DFT results

Calculations on the LaTaGe (1 0 0) surface (P4/nmm) (8.1 Å thick film) with HSE06 hybrid DFT (remark: doubtful: it includes the strain energy of another functional's geometry) yield a γ_surf of 1.55 J/m^2.

Calculations on the (001) surface of MoRh2 (Pnma) (8.2 Å film) with PET-OMat-S (machine-learned potential) yield a γ_surf of 2.69 J/m^2.